First-principles data

1. Pbcn ZrO2 (100) slab in vacuum (6 cation layers), indexed on a 5.0 × 5.6 × 5.2 Å cell, bare: r2SCAN+rVV10 (remark: not checked against measurements; the Pbcn crystal isn't quite a minimum; it may have no barrier to the lower form; only metastable) mean bond length in cation plane 1 from each surface, averaged over both sides 2.066 angstrom, mean bond length in cation plane 2 from each surface, averaged over both sides 2.147 angstrom, mean bond length in cation plane 3 from each surface, averaged over both sides 2.104 angstrom